DFT results

Within PBE0-D3(BJ), the gas-phase reaction GaHCl2 → GaHCl + Cl is found to have a Ga-Cl distance to the leaving ligand in the reactant of 2.119 Å, a total Wiberg-Mayer bond order to the leaving ligand of 1.00, a relaxed force constant of the bond that breaks of 253 N/m, a Bader charge on the leaving ligand in the reactant of -0.58 e and an electronic dissociation energy to unrelaxed fragments of 430 kJ/mol.
the gas-phase reaction GaCl2(acac) → GaCl(acac) + Cl (acac: acetylacetonato) was studied in PBE0-D3(BJ), where its Ga-Cl distance to the leaving ligand in the reactant equals 2.130 Å, its total Wiberg-Mayer bond order to the leaving ligand equals 0.93, its relaxed force constant of the bond that breaks equals 237 N/m, its Bader charge on the leaving ligand in the reactant equals -0.60 e and its electronic dissociation energy to unrelaxed fragments equals 445 kJ/mol.